{"compound": "thermal ALD of TiSi2 on Si-terminated C54-TiSi2(111) from Ti(CH3CH(CH3)O)4, then Si3H8", "system": "doses: 10 Pa for 2 s then 100 Pa for 10 s, with 5 s purges", "method": "a mean-field microkinetic model on r²SCAN+rVV10//rev-vdW-DF2 (worse than guessing on published processes)", "remark": "this model missed its lab check; the model has no sink for the precursor's carbon, so any that stays limits growth; saturation is unsure, as dense layers rebuild the surface; no growth of TiSi2, with solid SiC favoured; that may be false, as this functional puts deposition too far uphill", "net Si growth per cycle at 200 °C [atoms/nm²]": 0.00, "net Ti growth per cycle at 200 °C [atoms/nm²]": 0.00, "net Si growth per cycle at 300 °C [atoms/nm²]": 0.00, "net Ti growth per cycle at 300 °C [atoms/nm²]": 0.00, "net Si growth per cycle at 400 °C [atoms/nm²]": 0.00, "net Ti growth per cycle at 400 °C [atoms/nm²]": 0.00}